Computed values

formula, space group, case, theory, remark, result
ZnInGaO4, R3m, "Mg on Ga's site, ordered model, charge -1, no free-carrier scattering, 1e20 defects/cm³", HSE06 (partly with r²SCAN force constants) + T-matrix and Boltzmann transport, "the same calculation in r2SCAN missed its lab check on dopants that give free carriers; the defect's scattering is probably a little low; the real, disordered material conducts heat much less well", mean phonon-defect scattering rate (1.5 THz) 0.43 ns⁻¹
MgO, Fm-3m, "interstitial P, charge -1, no free-carrier scattering, 1e20 defects/cm³", r²SCAN + T-matrix and Boltzmann transport, this method missed its lab check on dopants that give free carriers; the defect's scattering is probably a little low, mean phonon-defect scattering rate (2 THz) 18 ns⁻¹; mean phonon-defect scattering rate (3 THz) 160 ns⁻¹; mean phonon-defect scattering rate (4 THz) 420 ns⁻¹; mean phonon-defect scattering rate (6 THz) 430 ns⁻¹; mean phonon-defect scattering rate (8 THz) 240 ns⁻¹; mean phonon-defect scattering rate (12 THz) 320 ns⁻¹